Calculations on Mg7Gd (Cmcm) with DFT-PBE yield a cell volume per atom of 24.3 Å³/atom. With DFT-r2SCAN, we obtain for L12 Pd3Fe (Pm-3m) a maximum local moment m_max of 3.57 Bohr magnetons, a magnetisation μ_0M of 0.90 T, a magnitude of the spin polarization at the Fermi level of 48 % and a ferromagnetic stabilization energy relative to the lowest competing magnetic order of 87 meV per magnetic atom. In the lab, it shows an ordered moment of 2.7 μB (Cu3Au type, for Fe) and a saturation moment per atom of 0.975 μB (Cu3Au type (L1_2)). Calculations on Co3Re2Si (P63/mmc) with DFT-r2SCAN yield a total magnetic moment per atom of 0.00 μB/atom. With r²SCAN+U, we obtain for Fe4Rb2O7 (C2/m) a ρ_calc of 4.90 g/cm3 and an E_compound − E_competing phases of 91 meV/atom. Calculations on Fr2CsAgAt4 (I-42m) with r²SCAN+rVV10 yield a theoretical electronic band gap of 2.67 eV. With r²SCAN+rVV10, we obtain for tetragonal MoSrO4 a bulk modulus K of 78 GPa. Experimentally, it has a bulk modulus of 73 GPa. With DFT-HSE06, we obtain for Cs2Se (P42/mnm) a theoretical electronic band gap of 1.83 eV. With DFT-r2SCAN, we obtain for AuCaN (P42/mmc) a ΔE_f of -0.49 eV/atom.